{"formula": "orthorhombic Pd1 Pt1 Si1", "sg": "#62", "case": "neutral Pd vacancy (VPd), simulation box of 24 atoms", "xc": "HSE12", "DOS near EF (about ±0.4 eV) [states/eV per atom]": 0.148}
{"formula": "orthorhombic Au4 Ge3 Sb1 Sr2", "sg": "#21", "xc": "WC", "DOS near EF (about ±0.4 eV) [states/eV per atom]": 0.376}